TASK predicts that O vacancy with added Cl near the amorphous HfO₂/amorphous SiO₂ interface (within non-crystalline HfO₂, 1.2 Å from interface no. 1) (remark: one site in one model; shallow levels aren't counted; includes a wider rearrangement of the stack) has a stable charge state at the VBM of amorphous HfO₂ of 1 e and a stable charge state at the CBM of amorphous HfO₂ of -1 e. HSE06 hybrid DFT predicts that O vacancy with added H near the amorphous HfO₂/amorphous Al₂O₃ interface (within non-crystalline Al₂O₃, 1.9 Å from interface no. 1) (remark: one site in one model; shallow levels aren't counted; the passivant doesn't stay bonded at the defect) has a stable charge state at the VBM of amorphous HfO₂ of 3 e and a stable charge state at the CBM of amorphous HfO₂ of 1 e.